First-principles data

r2SCAN meta-GGA predicts that La₂Ta₂O₇Cl₂ in C2/m, no. 12 has a density of 6.94 g/cm³, an energy above competing phases of -5 meV/atom and a cohesive energy of 6.87 eV/atom. r2SCAN meta-GGA predicts that Th3MnSi5 in Imma has a shear modulus of 63 GPa and a Young's modulus of 158 GPa. HSE06 hybrid DFT gives Tl2Ag5In5(SO4)12 in P2/m a volume of 14.8 Å³ per atom. r2SCAN meta-GGA gives the NiSi₂(110) surface in Fm3̄m, no. 225 (spin-unpolarized) a surface energy of 1.22 J/m².